DFT results

| formula | symmetry | case | method | result |
|---|---|---|---|---|
| (1 0 1)-oriented Fe2HoGe2 surface | I4/mmm, #139 | Fe-terminated, with Ge beneath | r²SCAN | workfunction 4.5 eV |
| Ag2SiSe3 | P21/c, #14 | point defect Ag_{i} | HSE | (+1/0) donor level above the valence band 1.66 eV; (+1/0) donor level below the conduction band 0.02 eV |